Computed values

| Formula | Case | Theory | Remark | Thermochemical threshold energy at 0 K [eV] |
|---|---|---|---|---|
| gas-phase dissociative electron attachment e⁻ + ZnEt(OMe) → Zn(OMe)⁻ + C2H5 | - | r²SCAN-D4//ωB97X-D3(BJ) | not checked against measurements | 1.12 |
| gas-phase electron-impact dissociative ionization GaFCl + e⁻ → F⁺ + GaCl + 2e⁻ | - | r²SCAN-D4//ωB97X-D3(BJ) | not checked against measurements | 20.80 |
| gas-phase dissociative electron attachment e⁻ + AlMe(SH) → Al(SH) + CH3⁻ | - | r²SCAN-D4//ωB97X-D3(BJ) | not checked against measurements | 1.98 |
| reaction Si(SiH3)(g) + e⁻ → Si(g) + SiH3⁺(g) + 2e⁻ | - | r²SCAN-D4//ωB97X-D3(BJ) | not checked against measurements | 10.75 |
| gas-phase electron–TiF4(PH3) collision process yielding the TiF3(PH3)⁺ fragment ion, a neutral F atom and 2 free electrons | - | r²SCAN-D4//ωB97X-D3(BJ) | not checked against measurements | 12.82 |
| gas-phase electron-impact dissociative ionization C2H5F + e⁻ → F⁺ + C2H5 + 2e⁻ | parent molecule: fluoroethane | CCSD(T)//ωB97X-D3(BJ) | - | 22.12 |
| gas-phase dissociative electron attachment e⁻ + GaBr3(py) → GaBr2(py)⁻ (as loosely held pieces) + Br | py: pyridine | B2GP-PLYP-D3(BJ)//ωB97X-D3(BJ) | not checked against measurements | 1.49 |
| the gas-phase dissociative ionization e⁻ + CuH(hfac) → Cu(hfac)⁺ + H + 2 e⁻ | hfac: hexafluoroacetylacetonato | B2GP-PLYP-D3(BJ)//ωB97X-D3(BJ) | not checked against measurements | 10.64 |
| electron-induced dipolar dissociation of gaseous TaO2Br into O⁻ and TaOBr⁺ | - | CCSD(T)//ωB97X-D3(BJ) | not checked against measurements | 13.43 |
| gas-phase electron-impact dissociative ionization AlH2F + e⁻ → F⁺ + AlH2 + 2e⁻ | - | ωB97M-V//ωB97X-D3(BJ) | not checked against measurements | 24.26 |
| NF⁻ + Cl dissociation channel of electron attachment to an isolated NFCl molecule | - | r²SCAN-D4//ωB97X-D3(BJ) | not checked against measurements | 2.03 |
| SnH2F⁻ + H dissociation channel of electron attachment to an isolated SnH3F molecule | - | PBE0-D3(BJ)//ωB97X-D3(BJ) | not checked against measurements | 0.77 |
| the gas-phase dissociative ionization e⁻ + WCp(NO) → W(NO) + Cp⁺ + 2 e⁻ | - | ωB97M-V//ωB97X-D3(BJ) | not checked against measurements; a ground state's spin is unsure; spin-contaminated | 12.67 |
| gas-phase dissociative ionization e⁻ + LaMe2(OH) → LaMe(OH) + CH3⁺ + 2 e⁻ | - | CCSD(T)//ωB97X-D3(BJ) | not checked against measurements | 12.39 |
| dissociation of an isolated SiCl2I molecule into SiClI and Cl⁻ upon capture of a free electron | - | ωB97M-V//ωB97X-D3(BJ) | not checked against measurements | -0.78 |
| the gas-phase dissociative ionization e⁻ + AlH(OH2) → AlH⁺ + H2O + 2 e⁻ | - | PBE0-D3(BJ)//ωB97X-D3(BJ) | not checked against measurements; a structure keeps a stray imaginary mode | 8.53 |